Computed values

Mn3Al8O18 in R-3 | r2SCAN+U (remark: the magnetic order is undecided) | magnetization M 0.10 μB/atom
KCu3Cd(CN)6 in C2 | r2SCAN | magnetization M 0.00 μB/atom
LiYF4 in I41/a | r2SCAN+rVV10 | magnetization M 0.00 μB/atom
Mg3GaBN4 in P2/m | PBE | magnetization M 0.00 μB/atom
PdGa2 in Fm-3m | r2SCAN | magnetization M 0.00 μB/atom
Ti2V3ZnSb3 in P63/mcm | PBE | magnetization M 0.00 μB/atom
Na2Li5O2Cl3 in I4/mmm | r2SCAN | magnetization M 0.00 μB/atom
LuNi4Cd in F-43m | PBE | magnetization M 0.00 μB/atom
Dy3Mg2MoS8 in P-43m | r2SCAN (remark: 4f moments left out) | magnetization M 0.00 μB/atom
Ba2CrUO6 in Fm-3m | r2SCAN+U | magnetization M 0.00 μB/atom
Li2NiF4 in Imma | r2SCAN | magnetization M 0.00 μB/atom
TaRhSn in F-43m | HSE06 | magnetization M 0.00 μB/atom